We ran r²SCAN on Ca$_3$Zn$_2$Sn$_7$ (P2/m) and found that its interband contribution to ε$_2$ at 0.5 eV is 109, its interband contribution to ε$_2$ at 0.75 eV is 56, its interband contribution to ε$_2$ at 1 eV is 49, its interband contribution to ε$_2$ at 1.25 eV is 36, its interband contribution to ε$_2$ at 1.5 eV is 27 and its interband contribution to ε$_2$ at 2 eV is 19.
We ran r²SCAN on Pd$_3$Sn$_2$As (Cmc2$_1$) and found that its interband contribution to ε$_2$ at 0.5 eV is 100, its interband contribution to ε$_2$ at 0.75 eV is 57, its interband contribution to ε$_2$ at 1 eV is 43, its interband contribution to ε$_2$ at 1.25 eV is 33, its interband contribution to ε$_2$ at 1.5 eV is 30 and its interband contribution to ε$_2$ at 2 eV is 21.
When BiU$_2$N$_2$ (I4/mmm) is calculated with r²SCAN, the interband contribution to ε$_2$ at 0.5 eV is 20, the interband contribution to ε$_2$ at 0.75 eV is 18, the interband contribution to ε$_2$ at 1 eV is 21, the interband contribution to ε$_2$ at 1.25 eV is 16, the interband contribution to ε$_2$ at 1.5 eV is 13 and the interband contribution to ε$_2$ at 2 eV is 14.
When Zr6SnBi (Amm2) is calculated with r²SCAN, the interband contribution to ε$_2$ at 3 eV is 15 and the interband contribution to ε$_2$ at 5 eV is 11.
When SrMgGe (P4/nmm) is calculated with r²SCAN, the interband contribution to ε$_2$ at 0.5 eV is 3.6, the interband contribution to ε$_2$ at 0.75 eV is 2.7, the interband contribution to ε$_2$ at 1 eV is 2.6, the interband contribution to ε$_2$ at 1.25 eV is 3.2, the interband contribution to ε$_2$ at 1.5 eV is 4.9 and the interband contribution to ε$_2$ at 2 eV is 15.
We ran r²SCAN on Sr2Pt2ZnAl (Ibam) and found that its interband contribution to ε$_2$ at 0.5 eV is 47, its interband contribution to ε$_2$ at 0.75 eV is 30, its interband contribution to ε$_2$ at 1 eV is 18, its interband contribution to ε$_2$ at 1.25 eV is 18, its interband contribution to ε$_2$ at 1.5 eV is 19 and its interband contribution to ε$_2$ at 2 eV is 17.
When Ti$_3$TaCo$_2$ (P4/mmm) is calculated with r²SCAN, the interband contribution to ε$_2$ at 0.5 eV is 63, the interband contribution to ε$_2$ at 0.75 eV is 48, the interband contribution to ε$_2$ at 1 eV is 37, the interband contribution to ε$_2$ at 1.25 eV is 29, the interband contribution to ε$_2$ at 1.5 eV is 26 and the interband contribution to ε$_2$ at 2 eV is 22.
We ran r²SCAN on SmRe4Si2 (P42/mnm) and found that its interband contribution to ε$_2$ at 3 eV is 24 and its interband contribution to ε$_2$ at 5 eV is 9.9.
We ran r2SCAN+rVV10 on La5As4Te (C2/m) and found that its interband contribution to ε$_2$ at 3 eV is 8.3 and its interband contribution to ε$_2$ at 5 eV is 8.2.
When LaIr (P63/mmc) is calculated with r²SCAN, the interband contribution to ε$_2$ at 3 eV is 15 and the interband contribution to ε$_2$ at 5 eV is 12.
We ran r²SCAN on MgRh2Zn (Fm-3m) and found that its interband contribution to ε$_2$ at 0.5 eV is 31, its interband contribution to ε$_2$ at 0.75 eV is 20, its interband contribution to ε$_2$ at 1 eV is 13, its interband contribution to ε$_2$ at 1.25 eV is 14, its interband contribution to ε$_2$ at 1.5 eV is 8.6 and its interband contribution to ε$_2$ at 2 eV is 8.8.
We ran r²SCAN on V$_6$CrSn (Pm$\bar{3}$) and found that its interband contribution to ε$_2$ at 0.5 eV is 94, its interband contribution to ε$_2$ at 0.75 eV is 80, its interband contribution to ε$_2$ at 1 eV is 60, its interband contribution to ε$_2$ at 1.25 eV is 45, its interband contribution to ε$_2$ at 1.5 eV is 41 and its interband contribution to ε$_2$ at 2 eV is 30.